[HSE06 hybrid DFT] C vacancy with 4 N in place of 4 Si beside it near the interface of SiO2 on the polar faces of 4H-SiC, 4H-SiC(0001) Si-face/SiO2, interface no. 1, 3.8 Å on the semiconductor side (remark: one site in one model; this method missed its lab check): isotropic C-13 hyperfine coupling of the atom with the most spin (charge state -1) = 190.2 MHz